Simulation summary

Q: What does r2SCAN+rVV10 give for a capacitor at V = 0 (film: wurtzite Al0.67Sc0.33N (0001), both electrodes: TiN (111) with Ti termination) (8 cation planes thick, ordered alloy with zigzag chains of the rarer cation, rock-salt TiN strained to fit the film, single domain, with Si in place of all the outermost cations at its top interface, polarized away from the top interface, planes counted from the interface that the polarization points away from) (remark: not checked against measurements; the electrode is strained by up to 5.6%; an interface reacted)?
A: The out-of-plane polar cation-anion offset in cation plane 7 is 0.56 Å and the out-of-plane polar cation-anion offset in cation plane 8 is 0.59 Å.